Calculated properties

1. amorphous Si3N4 with 4.3 NH2 and 4.3 NH per nm², F atom (in F5Mo; bonded to Mo; F-Mo 1.88 Å; one of 4 alike) of reacted MoF6 (split into F5Mo (on N) and F (on Si)), coverage 0.86 per nm²: PBEsol ΔSCF on r2SCAN+rVV10 geometries (remark: its lab check passed, but had no case like this; one small patch, and a learned potential made the glass; the surface is metastable, as it has a lower form; other products may be lower) EB(F 1s) (adsorbate-free surface E_vac = 0, calibrated to one experimental line) 688.79 eV